Task: estimate the r2SCAN+rVV10 result for the ligand transfer F* + TaCl5 → Cl* + TaFCl4, which hands Cl to a top Li atom (originally bonded to 5 F) on (100)-oriented LiF surface (in-plane supercell area: 1.18 nm2) (remark: this method missed its lab check on barriers; a higher saddle may lie on the way; a lower path may exist; the saddle may be that of another motion).
Answer: intrinsic activation energy (relative to the adsorbed reactant) 0.86 eV, ΔE<sub>TS</sub> (relative to the separated reactants) -0.54 eV, backward barrier from the adsorbed product state 0.66 eV and effective activation energy E<sub>a</sub>,eff (largest uphill climb from any state to a later one, desorption included) 1.38 eV

Q: What does B3LYP-D4/C-PCM give for the first transition state in the aqueous cleavage of the Si-O bond of Si(NH2)2(OH)-OSiH3 (a cluster model of silicon oxynitride) by OH⁻ with N(CH3)4⁺ (3 further explicit waters, etchant at 1 mol/L, its parts already together, associative path; at this point: Si-O forms)?
A: The silicon–oxygen separation along the bond to the leaving group is 1.665 Å, the magnitude of the imaginary frequency ν‡ is 117 1/cm, the bond-forming Si–O distance is 2.602 Å and the ∠(forming bond, bond to LG) is 176 degrees.

Task: estimate the rev-vdW-DF2 result for the reaction MoI2* + H* → MoI* + HI* on Si-terminated Mo5Si3(110) (remark: this method puts whole depositions too far uphill).
Answer: Δ<sub>r</sub>E for separately adsorbed species 2.59 eV

Q: What does harmonic transition-state theory on RPBE//rev-vdW-DF2 give for SiH<sub>2</sub>(CH<sub>3</sub>)<sub>2</sub>* → SiH(CH<sub>3</sub>)<sub>2</sub>* + H* on Co(0001) (remark: it probably has a faster way to split; no saddle was found on the path; further bonds break past the saddle; the reactant is unbound in this method, so this means little)?
A: The log10 of the forward rate constant in s⁻¹ at 200 °C is 13.0, the log10 of the forward rate constant in s⁻¹ at 300 °C is 13.1 and the log10 of the forward rate constant in s⁻¹ at 400 °C is 13.1.

Q: What does HSE06 on r2SCAN geometries give for a Ga atom (bonded to 4 O; 3.48 Å from the defect) at an O vacancy holding one H (charge -1; as H on metal; the missing O was bonded to 2 Ga and 1 Zn; nearest metals Ga at 1.4 Å, Ga at 2.0 Å, Zn at 2.0 Å, Ga at 3.3 Å and Ga at 3.5 Å) in amorphous Ga-Zn oxide (Ga:Zn = 1:1) (remark: such values missed their lab check; a learned potential made the glass; metals trap two of the electrons; includes a lasting rearrangement of the glass)?
A: The ⁷¹Ga quadrupolar coupling constant C_Q is -15.3 MHz.

Q: What does PBEsol on HSE06 geometries give for B on Ga's site next to Mg on Ga's site in wurtzite GaN (space group P63mc) (charge 0, spin 1/2, about C1 symmetry)?
A: The total spin-up minus spin-down population of the B atoms is 0.00 electrons, the total spin-up minus spin-down population of the Ga atoms is 0.00 electrons, the total spin-up minus spin-down population of the Mg atoms is 0.00 electrons and the total spin-up minus spin-down population of the N atoms is 1.00 electrons.

Task: estimate the DFT (r2SCAN) result for one oxygen atom introduced into the amorphous Ta<sub>4</sub>N<sub>5</sub> structure (single cell, lowest-energy site, Ta neighbors at 1.95, 2.15 and 2.36 Å) (remark: a most stable site has a host atom moved to another place, and a lower one may have been missed; a learned potential made the glass).
Answer: ν<sub>min</sub> of the three O modes (host fixed) 249 1/cm, middle of the three O normal-mode frequencies in a rigid host 382 1/cm and highest of the three O vibrational frequencies with host atoms fixed 577 1/cm

Q: What does harmonic transition-state theory on RPBE//rev-vdW-DF2 give for the reaction Rh(acac)(cod)* → Rh(CH3C(O)CHC(CH2)O)(cod)* + H* on Rh(211) precovered with 4.5 Si per nm² (1.78 nm² cell, acac: acetylacetonate, cod: 1,5-cyclooctadiene) (remark: may be too fast, as any rise to the separated fragments isn't counted)?
A: The log10 of the forward rate constant in s⁻¹ at 200 °C is 6.4, the log10 of the forward rate constant in s⁻¹ at 300 °C is 7.5, the log10 of the forward rate constant in s⁻¹ at 400 °C is 8.3 and the log10 γ at 300 °C, γ = reaction probability per gas-surface collision is -11.1.

Q: What does PBEsol on r2SCAN geometries give for sodium impurity atoms dissolved in Pd<sub>2</sub>Si (space group P-62m, no. 189) (chemical-potential range limited by precipitation of the pure elements or by vacancies forming spontaneously, without other compounds as competing phases) (remark: the same calculation in r2SCAN missed its lab check)?
A: The equilibrium activation energy Q for diffusion via Pd vacancies in the Pd-rich limit, measured from its lowest-energy site is 3.95 eV and the equilibrium activation energy for diffusion by the Pd vacancy mechanism, relative to its most stable site (Si-rich limit) is 1.81 eV.

Task: estimate the rev-vdW-DF2 on r2SCAN+rVV10 geometries result for one triplet O2 molecule in amorphous CaMgSi<sub>2</sub>O<sub>6</sub> network (at one cell's bottleneck, in a ring of 2 Ca, 1 Mg, 4 Si and 7 O atoms, centred 2.2 Å from the nearest atom of the undisturbed glass, closest contact O to O 2.40 Å) (remark: not checked against measurements; a learned potential made the glass; bonds of the glass change; the search can miss sites where the gas takes an electron or reacts).
Answer: gas permeation barrier, taken as the maximum insertion energy along the easiest path through the glass with respect to the free gas 1.43 eV and activation energy for diffusion, from the most stable site to the top of the easiest path through the glass 1.64 eV

Task: estimate the hybrid DFT (HSE06) result for the (O<sub>N</sub>–H<sub>i</sub>) defect complex in c-BN (charge +1, spin 1/2, about C3v symmetry, nucleus: B with 1 H at 1.22 Å and 3 N at 1.51 Å, 1.22 Å from the atom with the most spin) (remark: this charge is never the stable one; in a test radical the isotropic part was over 25% off the all-electron value).
Answer: smallest-magnitude principal value of the ¹¹B hyperfine tensor 24.2 MHz, intermediate-magnitude principal value of the ¹¹B hyperfine tensor 24.2 MHz, largest-magnitude principal value of the ¹¹B hyperfine tensor 147 MHz and part of the ¹¹B hyperfine constant a<sub>iso</sub> due to core-electron spin polarization -54.1 MHz

Task: estimate the r2SCAN+rVV10 result for the reaction (O)2Zr(NMe2)2* + H2O → (O)2Zr(NMe2)(OH)* + HNMe2 (co-reactant's ligand exchange; following O-H* + Zr(NMe2)4 → O-Zr(NMe2)3* + HNMe2 and then O-H* + O-Zr(NMe2)3* → (O)2Zr(NMe2)2* + HNMe2; the grafted Zr is bonded to two O and one OH of the surface) on SiO<sub>2</sub> (amorphous, OH coverage 4.1 nm⁻²) (computational cell spanning 1.45 nm^2) (remark: one patch of a glass that a learned potential made).
Answer: zero-point energy correction to the activation barrier from the adsorbed state -0.03 eV, zero-point energy of the transition state relative to that of the isolated reactants 0.09 eV and change in zero-point energy from isolated reactants to isolated products 0.10 eV

Task: estimate the rev-vdW-DF2 result for the band of the skeletal bend at C bonded to As and three C (mixed with the rock of CH3 bonded to C; the lower in wavenumber of 2 such; 2 modes per cell) at the reacting site after the step AsH2C(CH3)3(g) → AsHC(CH3)3* + H* (at two bonded surface atoms (bare Al and bare As)) on clean AlAs(110) (slab model with a cell area of 1.4 nm²) (remark: the product may have lower forms).
Answer: harmonic band position averaged over modes with intensities as weights 376 1/cm

Task: estimate the LAK ΔSCF on r2SCAN geometries result for the nearest metal to an H on metal at an O vacancy holding one H (charge -1; with two electrons trapped on metals) in amorphous In-Ga-Zn-O (In:Ga:Zn = 1:2:1) (remark: not checked against measurements; a learned potential made the glass; without the cell's charged background, about 0.2 eV higher per unit of positive charge; some sites may ionize in a larger cell; some sites aren't minima in HSE06; some sites include a lasting rearrangement of the glass; most sites are probably less stable than at charge +1).
Answer: mean shift in Ga 2p core-electron binding energy (ΔCEBE) across 15 sites where the atom is gallium, measured from that element's average in the defect-free film -0.24 eV, minimum Ga 2p core-level binding-energy shift over 15 Ga sites (relative to the Ga mean in the defect-free film) -0.76 eV, ΔBE(Ga 2p) relative to the Ga mean in the defect-free film (max of 15 Ga sites) 0.27 eV, Ga 2p core-level binding energy shift relative to the Ga average in the defect-free film, averaged over the 9 sites bonded to 3 O and 1 H -0.17 eV and Ga 2p core-level binding energy shift relative to the Ga average in the defect-free film, averaged over the 6 sites bonded to 4 O and 1 H -0.35 eV

Q: What does DFT (LDA) give for the HfSSe/HfSe<sub>2</sub> heterobilayer (HfSSe on top, ordered Se-Hf-S from the bottom) under interlayer sliding from AbC AbC to AbC BcA stacking (site order bottom to top, uppercase = anion, coherently strained layers) (remark: not checked against measurements)?
A: The lattice constant a is 3.645 Å.

Q: What does hybrid DFT (HSE06) give for the (Ge<sub>Al</sub>–Y<sub>Al</sub>) defect complex in w-AlN (charge 0, spin 1/2, about C1 symmetry, nucleus: N with 2 Al at 1.83 to 1.84 Å, 1 Ge at 1.91 Å and 1 Y at 2.19 Å, 1.91 Å from the atom with the most spin) (remark: this charge is never the stable one)?
A: The isotropic hyperfine parameter A<sub>iso</sub> of ¹⁴N is 44.6 MHz, the ¹⁴N anisotropic hyperfine constant b (A∥ = a + 2b) is 5.99 MHz, the Voronoi spin population of the atom is 0.126 electrons, the s-orbital spin population in the atom's PAW sphere is 0.015 electrons and the atomic p spin population ρ<sub>p</sub> (PAW sphere) is 0.076 electrons.